Computed values

SnCuF6 [P-1, No. 2]
functional: r2SCAN
copper 3d occupation number per atom: 9.1
band center ε_3d − E_VBM of occupied Cu states: -2.08 eV
tin 5s occupation number per atom: 0.5
band center ε_5s − E_VBM of occupied Sn states: -8.15 eV
tin 5p occupation number per atom: 0.6
band center ε_5p − E_VBM of occupied Sn states: -5.61 eV

AlHfCo2 [Fm-3m, No. 225]
functional: r2SCAN
λ at the reflectance dip: 550 nm
reflectance R(λ_dip): 43 %